Calculated properties

C-doped hBN (dopants on B sites (0,-1), (0,0), (1,0) and N sites (-1,-2), (0,-1), (0,-2)) by r2SCAN Berry phase and orbital centroids → change in permanent dipole moment Δμ 14.1 D